| formula | space group | system | functional | result |
|---|---|---|---|---|
| Si₄Se₇S | P3m1 | - | r²SCAN+D4 | enthalpy of formation -0.42 eV atom⁻¹ |
| PdAuNiSn | P3m1 | in the InAuNiSn lattice | r2SCAN meta-GGA | mean nearest-neighbour distance 2.563 Å; mean bond length between the Pd site and its 6 nearest neighbours 2.740 Å |